Computed values

Within GGA-PBE, a neutral Sb vacancy (next to 2 Ga and 2 In) in orthorhombic InGa₂AlSb₄ (space group Pmm2) (under -1.6% of biaxial strain in the (001) plane ({001} on the underlying tetragonal axes), 32-atom cell) is found to have a computed electronic gap between occupied and empty levels of 0.000 eV.
Within GGA-PBEsol, trigonal PbSbAsO₆ (space group P312) is found to have an isotropic aggregate V_P of 5.205 km s⁻¹, a transverse sound velocity v_t of the polycrystalline aggregate of 2.729 km s⁻¹ and a Debye temperature derived from elastic moduli of 377.3 K.
Within LDA, trigonal Sn₃SiGe₄ (space group P3m1) is found to have an atomic volume of 26.5 Å³ per atom.
Within GGA-PBEsol, a neutral Sr vacancy in Sr2ZrTiO6 (space group I4/m) (30-atom cell) (remark: doubtful: the moment doesn't fit the electron count, so bands are partly filled on this k-mesh) is found to have a total magnetic moment per cell of 1.823 μ_B and a highest spin moment of any atom of 0.131 μ_B.
Within GGA-PBEsol, the (100) surface of Ru2GaP (space group P21) (4.7 Å film) (remark: doubtful: the gap is so narrow that the bands may be crossed or inverted) is found to have a computed minimum direct band gap of 0.064 eV.
monoclinic K₂TlLi₃I₃Br₃ (space group Cm) was studied in PET-MAD-S 1.6 (machine-learned potential), where its atomic volume equals 31.1 Å³ per atom.
Within PET-MAD-S 1.6 (machine-learned potential), triclinic Pd₄TeSeS₆ (space group P1) is found to have a VRH shear modulus G of 20.15 GPa, an E_VRH of 50.82 GPa, a maximum zone-centre vibrational frequency of the computational cell of 467.7 1/cm, an energy relative to the composition-weighted average of Pd₂SeS₃ and Pd₂TeS₃ in their Pc forms of 0.306 meV atom⁻¹, a ν (Hill average) of 0.261 and an isotropic aggregate V_P of 3.425 km s⁻¹.
orthorhombic Ti₂GaAl (space group Pmmm) was studied in vdW-DF-cx (remark: doubtful: it includes the strain energy of another functional's geometry), where its ΔH_f equals -0.45 eV/atom.
A sheet of Ge2BiSb3Te8 (space group Pm) (1 layer) was studied in HSE06@PBE (remark: doubtful), where its electron affinity (EA) equals 4.63 eV.
Within revPBE, the (100) surface of Cu2NCl (space group C2) (9.5 Å film) is found to have an electron affinity (EA) of 5.52 eV.
Within r²SCAN, NiCuAl (space group Imm2) is found to have an average DOS within approximately ±0.4 eV of the Fermi level of 0.400 states/eV per atom.
The (010) face of monoclinic Fe₃CoNi₂ (space group C2/m) (5.4 Å film) was studied in GGA-PBE, where its work function equals 4.66 eV.